DFT results

Q: What does r2SCAN give for LiCaMg (Cmcm)?
A: The R(58.4 nm) from TDDFT is 0.00 %, the R(30.4 nm) from TDDFT is 0.23 %, the TDDFT absorption depth at 58.4 nm is 579.9 nm and the TDDFT absorption depth at 30.4 nm is 50.5 nm.

Task: estimate the r2SCAN result for MgRh2Ge (Fm-3m).
Answer: electrical resistivity due to phonon scattering at 300 K in the direction of highest conductivity, calculated with r²SCAN 9.64 μΩ·cm, maximum-to-minimum directional resistivity ratio from the r²SCAN functional 1, r2SCAN electron-phonon resistivity at 77 K in the Ziman approximation 1.50 μΩ·cm, r2SCAN relative temperature coefficient of the electron-phonon resistivity, d(ln ρ)/dT, at 300 K 0.36 % per K, Drude transport lifetime τtr at T = 300 K 26.2 fs and intraband plasma energy at the r2SCAN level 4.40 eV

Task: estimate the r2SCAN result for RaBaI2F2 (P4mm).
Answer: formation energy -3.2 eV/atom

Q: What does r2SCAN give for BaSiN2 (C2/c)?
A: The static relative permittivity is 29.

Task: estimate the r2SCAN, averaged at 300 K result for MgZnSi2O6 (Pbcn).
Answer: ⟨mh*⟩ 10.88 m_e

Task: estimate the r2SCAN+rVV10 result for AuNbO2Br4 (P42/mmc).
Answer: highest magnetic moment on any atom 0.09 μB, volume magnetization μ0M 0.01 T, absolute spin polarisation at the Fermi level 11 % and energy of the lowest non-ferromagnetic order relative to the ferromagnetic state 12.1 meV per magnetic atom

Task: estimate the Boltzmann equation in r2SCAN+rVV10 result for CsIBr2 (Pnma) (temperature: 300).
Answer: average lattice thermal conductivity at 300 K from the Boltzmann transport equation with r2SCAN 0.28 W/(m K)

Q: What does r2SCAN give for KCu6Se5 (P-4m2)?
A: The ρ(300 K) is 62 μΩ·cm.

Q: What does HSE06 give for NaBi3O4Br2 (Amm2)?
A: The calculated smallest direct gap is 3.82 eV.

Q: What does r2SCAN+rVV10 give for PbICl3 (C2/m) (remark: without LO-TO splitting)?
A: The ω_max(Γ) is 278 cm-1.

Task: estimate the r2SCAN result for Cd2ScSbO6 (R3).
Answer: electron band mass 0.32 m_e

Q: What does r2SCAN give for Ca6P3N (R3)?
A: The net magnetization is 0.0 Bohr magnetons per atom.